We ran r2SCAN on TiNbB2 (Amm2, orthorhombic) and found that its mean Bader charge (Ti) is 1.39 e, its mean Bader charge (Nb) is 0.95 e and its mean Bader charge (B) is -1.17 e.

We ran r2SCAN on Ta4FeNi (P4/mcc, tetragonal) and found that its mean Bader charge (Ta) is 0.61 e, its mean Bader charge (Fe) is -1.17 e and its mean Bader charge (Ni) is -1.27 e.

We ran r2SCAN on Ca2MgAg3 (P-3m1, trigonal) and found that its mean Bader charge (Ca) is 1.35 e, its mean Bader charge (Mg) is 1.37 e and its mean Bader charge (Ag) is -1.36 e.

When AgAu2 (Immm) is calculated with r2SCAN, the mean Bader charge (Ag) is 0.26 e and the mean Bader charge (Au) is -0.13 e.

We ran r2SCAN on YNi2As2 (I4/mmm, tetragonal) and found that its mean Bader charge (Y) is 1.73 e, its mean Bader charge (Ni) is -0.12 e and its mean Bader charge (As) is -0.74 e.

We ran r2SCAN on Cu2Cr3SnS8 (R-3m) and found that its mean Bader charge (Cu) is 0.64 e, its mean Bader charge (Cr) is 1.40 e, its mean Bader charge (Sn) is 1.69 e and its mean Bader charge (S) is -0.90 e.

We ran r²SCAN+rVV10 on NaGeVSe3 (P21/m, monoclinic) and found that its mean Bader charge (Na) is 0.85 e, its mean Bader charge (Ge) is 0.64 e, its mean Bader charge (V) is 1.38 e and its mean Bader charge (Se) is -0.96 e.

We ran r2SCAN on Y5Te (P4/mmm) and found that its mean Bader charge (Te) is -1.58 e.